Simulation summary

* AsIn3Sb2 in Imm2, no. 44, ε_[100] = +0.75%, uniaxial: DFT (PBEsol) total energy per atom referenced to zero strain 0.319 meV/atom, uniaxial stress σ (positive in tension) 0.388 GPa
* Al4AuCu in I422, no. 97, ε_[001] = -1%, uniaxial: MACE-MPA-0 (machine-learned potential) total energy per atom referenced to zero strain 0.794 meV/atom, uniaxial stress σ (positive in tension) -1.588 GPa
* NTi, +1% biaxial strain parallel to (110): PET-OMAD-S (machine-learned potential) total energy per atom referenced to zero strain 3.151 meV/atom, average of the two in-plane principal stresses (tension taken as positive) 5.383 GPa
* BiMo2O6Tl in Pmm2, no. 25, -3% biaxial strain parallel to (100): r2SCAN+rVV10 (remark: doubtful) total energy per atom referenced to zero strain 30.76 meV/atom
* Mo5Ta in P2/m, no. 10, ε_[010] = +3%, uniaxial: EAM (force field) total energy per atom referenced to zero strain 12.92 meV/atom, uniaxial stress σ (positive in tension) 8.715 GPa
* AgSn3 in Pm-3m, +3% shear strain between [001] and [110]: SevenNet-0 (machine-learned potential) total energy per atom referenced to zero strain 0.056 meV/atom, shear stress τ 0.025 GPa
* CdMg2Se4Zn in P4/mmm, no. 123, -2.25% biaxial strain parallel to (110), zero out-of-plane strain: DFT (PBEsol) total energy per atom referenced to zero strain 11.31 meV/atom, average of the two in-plane principal stresses (tension taken as positive) -4.171 GPa
* Bi2Ca4O in I4/mmm, no. 139, ε_[001] = -3%, uniaxial: DFT (PBEsol) total energy per atom referenced to zero strain 6.257 meV/atom, uniaxial stress σ (positive in tension) -2.582 GPa
* AlAsGaSb in R3m, no. 160, under +4.5% shear between [1-100] and [11-20]: PBE+D3(BJ) total energy per atom referenced to zero strain 6.045 meV/atom, shear stress τ 1.740 GPa
* Hg4S7SeZn4 in P3m1, no. 156, ε_[0001] = -3%, uniaxial: PW91 (remark: doubtful: it includes the strain energy of another functional's geometry) total energy per atom referenced to zero strain 5.563 meV/atom
* MgZnSiGeO6 in R3, +0.5% uniaxial strain along [0001]: PET-OMat-S (machine-learned potential) total energy per atom referenced to zero strain 0.200 meV/atom, uniaxial stress σ (positive in tension) 1.299 GPa
* AgBrClNa in R3m, no. 160, -1.5% biaxial strain parallel to (0001): RPBE total energy per atom referenced to zero strain 1.137 meV/atom, average of the two in-plane principal stresses (tension taken as positive) -0.468 GPa